gas-phase reaction Pt(CH2CHCH2)2 + CH3SH → Pt(CH2CHCH2)(CH3S) + CH3CHCH2; ωB97X-D3(BJ); distance between the Pt and C atoms of the reacting bond in the first reactant: 2.11 Å; Mayer bond order (MBO) of the reactive Pt–C bond in the first reactant: 1.77; Pt Hirshfeld charge (first reactant): 0.27 e; d(H–S) of the reacting bond in the second reactant: 1.34 Å; H-S Mayer BO (reacting bond, reactant 2): 0.98
the product complex of the gas-phase ligand exchange PtH2(MeCp)(CH3) + AlH3 → PtH3(MeCp) + AlH2(CH3), singlet; ωB97X-D3(BJ); r_Pt–C (bond cleaved in the reaction): 3.84 Å; MBO(Pt–C) for the bond broken during the reaction: 0.00; r_Al–H (bond cleaved in the reaction): 3.66 Å; MBO(Al–H) for the bond broken during the reaction: 0.00; r(Pt–H) for the bond made in the reaction: 1.56 Å; MBO of the Pt–H bond that forms in the reaction: 0.83
gas-phase ligand exchange Pt(CH3)2(cod) + Al(N(CH3)2)3 → Pt(N(CH3)2)(CH3)(cod) + Al(N(CH3)2)2(CH3), cod: 1,5-cyclooctadiene; ωB97X-D3(BJ); distance between the Pt and C atoms of the reacting bond in the first reactant: 2.06 Å; Mayer bond order (MBO) of the reactive Pt–C bond in the first reactant: 0.93; Pt Hirshfeld charge (first reactant): 0.36 e; d(Al–N) of the reacting bond in the second reactant: 1.78 Å; Al-N Mayer BO (reacting bond, reactant 2): 1.11; Hirshfeld (stockholder) charge of aluminum in the second reactant: 0.58 e
reactant complex of the gas-phase ligand exchange PtH(CH3)(cod) + BH3 → PtH2(cod) + BH2CH3, singlet; cod: 1,5-cyclooctadiene; ωB97X-D3(BJ); r_Pt–C (bond cleaved in the reaction): 2.05 Å; MBO(Pt–C) for the bond broken during the reaction: 0.97; r_B–H (bond cleaved in the reaction): 1.30 Å; MBO(B–H) for the bond broken during the reaction: 0.65; r(Pt–H) for the bond made in the reaction: 1.87 Å; MBO of the Pt–H bond that forms in the reaction: 0.29